First-principles data

Task: estimate the DFT-PBEsol result for AuInSe2 (space group P3m1).
Answer: calculated density 7.082 g/cm3, average nearest-neighbor distance ⟨dNN⟩ 2.577 Å, a-axis length 4.296 Å, c lattice constant 6.889 Å and average of the 4 shortest interatomic distances from the In site 2.680 Å

Q: What does DFT-PBEsol give for a nanosheet of tin telluride (uniaxially strained in-plane by +0.75%, normal to a shortest lattice vector) (remark: doubtful: the k-points may have missed a band edge, or a crossing of bands)?
A: The ionisation energy is 4.0 eV.

Task: estimate the DFT-PBE result for PtCuAl (space group Imm2).
Answer: calculated density 11.40 g/cm3, average nearest-neighbor distance ⟨dNN⟩ 2.637 Å, a-axis length 2.816 Å, unit-cell parameter b 3.575 Å, c lattice constant 8.266 Å and average of the 12 shortest interatomic distances from the Pt site 2.706 Å

Q: What does DFT (LDA) give for LaTi2SbO6 (space group Cm)?
A: The theoretical band gap is 0.0 eV.